Simulation summary

BN [F-43m], C on B's site next to interstitial H, charge +1, C3v symmetry, atom: the defect's C, with 1 H and 3 N as neighbours / r²SCAN / Einstein wavenumber ν̃_E in the stiffest direction with the remaining atoms held fixed: 999 cm-1 / ν̃_E (intermediate-stiffness axis, all other atoms fixed): 997 cm-1 / ν̃_E (softest axis, all other atoms fixed): 772 cm-1